Calculated properties

Within r2SCAN+U, rutile-type nickel difluoride is found to have a crystal density of 4.80 g/cm³ and an energy relative to competing phases of -665 meV atom⁻¹. In the lab, it shows a density of 4.7 g/cm³ (298 K).
TaW3C (#129) (spin polarization neglected) was studied in r²SCAN, where its crystal density equals 17.60 g/cm³, its atomisation energy per atom equals 8.17 eV per atom and its total DOS at the Fermi energy equals 0.36 per eV per atom.